At the r2SCAN+rVV10 level, Cs$_3$ScBr$_6$ in R-3c shows a net magnetic moment μ of 0.00 μB/atom.
According to DFT (r2SCAN), the (010) surface of Ac2S3 in Pnma (atoms: as cut) has an E$_{vac}$ − E$_{VBM}$ (semilocal DFT) of 4.41 eV and a semi-local DFT electron affinity (EA) of 2.73 eV.
At the DFT (r2SCAN) level, the (110) surface of LaCu3Al2 in Cmmm shows a specific surface energy of 1.31 J m-2.
At the DFT (r2SCAN) level, Zn6SiCl16 in I-43m shows a theoretical electronic band gap of 5.01 eV.
At the DFT (r2SCAN) level, K$_2$ZnP$_2$O$_7$ in P4$_2$/mnm shows a net magnetic moment μ of 0.00 μB/atom.
At the DFT (r2SCAN) level, WOsIr$_2$ in Pmmn shows a formation energy of -0.29 eV atom⁻¹.
At the DFT (r2SCAN) level, La$_3$Nb$_4$C$_7$ in Immm (treated as non-magnetic) shows a ρ$_{calc}$ of 6.63 g/cm^3, an atomisation energy per atom of 6.92 eV atom⁻¹ and a density of states at the Fermi level of 0.209 per eV per atom.
According to r2SCAN+rVV10, Ag13Cu4Te3I15 in Pmm2 has a compression modulus of 31 GPa.